SiCl₂F adspecies on the Si termination of NbSi₂(101̄2) / rev-vdW-DF2 / minimum adsorbate–surface Si–Nb distance: 2.60 Å / minimum adsorbate–surface Cl–Nb distance: 2.85 Å / intramolecular F–Si bond length of the adsorbed species: 1.62 Å / longest Si-Cl bond length in the adsorbate: 2.23 Å